Calculated properties

Within HISS, CsHgBiF6 (space group P312) is found to have a theoretical band gap of 5.72 eV. Al5N4As (space group Imm2) was studied in HISS, where its theoretical band gap equals 0.00 eV. WC-type MoC (+2% biaxial strain parallel to (0001)) was studied in r2SCAN+rVV10, where its theoretical band gap equals 0.00 eV. Measurements on unstrained MoC (phase not stated) find a band gap of 0 eV (a metal, no gap). Within B3PW91, CaMg2P2 (space group P-3m1) (under uniaxial strain of -3.6% in the [0001] direction, other dimensions fixed) is found to have a theoretical band gap of 2.30 eV. AlGaN2 (space group P4/mmm) (1 + 1 superlattice) was studied in HSE, where its theoretical band gap equals 2.54 eV. Within DFT-LDA, CaBi2HfO6 (space group R3) (-3.6% biaxial strain in the (0001) plane) is found to have a theoretical band gap of 3.13 eV. Ti2Pt2GeSi (space group P-4m2) (+1.2% biaxial strain parallel to (001)) was studied in Hartree-Fock, where its theoretical band gap equals 5.80 eV. InGa4P5 (space group Imm2) (lattice parameters set to InGa4As5 values) was studied in DFT-LDA, where its theoretical band gap equals 0.33 eV. RbIrS2 (space group R-3m) was studied in WC, where its theoretical band gap equals 1.11 eV. SiGe4C (space group P3m1) (uniaxially strained by +0.75% along [1-100]) was studied in GFN1-xTB (tight binding), where its theoretical band gap equals 0.00 eV. Within HSE, CuAuAl2S4 (space group I-4) is found to have a theoretical band gap of 2.52 eV. Within GGA-PBEsol, La4SnSe3 (space group I4/mmm) (uniaxially strained by -0.8% along [100]) is found to have a theoretical band gap of 0.00 eV.